First-principles data

When one impact of a neutral 15 eV He atom on clean (100) surface of tungsten (incident along the normal, on a line that passes 1.19 Å from W at the top and 1.11 Å from W 1.5 Å below the top, slab at 0 K, at the moment of the greatest force on the projectile) is calculated with DFT (r2SCAN) (remark: not checked against measurements; one trajectory, not a mean), the E$_{pot}$ − E$_{pot}$(slab at rest, projectile at ∞) is 10.06 eV.